First-principles data

We ran vdW-DF3-opt1 on gamma-nitrogen and found that its atomic volume is 19.1 Å^3/atom.
We ran DFT-r2SCAN on HgZn3STe3 (R3m) (+0.75% biaxial strain in the (0001) plane) and found that its atomic volume is 28.1 Å^3/atom.